DFT results

Crystal & Space group & Case & Theory & Remark & Result \\
\hline
PdNb₃S₆ (112̄0) surface & R3̄ & 11.6 Å film & HSE12s & doubtful: it includes the strain energy of another functional's geometry & surface energy 0.26 J/m² \\
AlCdLa₃S₇ & P6₃ & neutral S self-interstitial (Sᵢ), 24-atom cell & HSE06 hybrid DFT & - & largest shift of a host atom 0.578 Å \\
K2NaBP2 & C2/m & Rb substituting for K (6-fold site), 1 in 12 & r2SCANh & - & theoretical widest gap near the Fermi level 2.640 eV; theoretical gap between filled and empty levels 2.640 eV \\
CdI2-type nickel dioxide & - & Ni-site P (P_Ni), 1 in 9 & DFT-LDA & doubtful: it includes the strain energy of another functional's geometry & substitution energy -4.39 eV \\